Compound, Space group, Case, Functional, Remark, Surface energy σ [J/m^2]
Sc₃CO₂, Immm, (105) facet, r²SCAN, -, 1.44
LuMn₆Sn₆, P6/mmm, (101̄3) facet, r²SCAN, perhaps lowered by a distortion, 1.03
BaLa2O4, Pnma, (101) surface, r²SCAN, -, 0.88
CoPtSn4, P4/mmm, "(100) surface, no spin", r²SCAN, -, 0.83
AgCu₂AsS₄, I4̄2m, (213) facet, r²SCAN, may be polar, 0.38
ThSb, Fm3̄m, (100) facet, r2SCAN+rVV10, -, 0.83
Ta₃Nb₃Sn₂, R32, (112̄3) facet, r²SCAN, -, 2.13
Ba3ZnO4, R-3c, (11-20) surface, r2SCAN+rVV10, -, 0.92
SnS₂, Fd3̄m, (311) facet, r²SCAN, -, 0.41
In4SnSe4, Pa-3, (100) surface, r²SCAN, -, 0.49
ZrTi₃N₃, R3m, (011̄5) facet, r²SCAN, -, 1.78
Na₂TeO₃, P2₁/c, (100) facet, r²SCAN, -, 0.24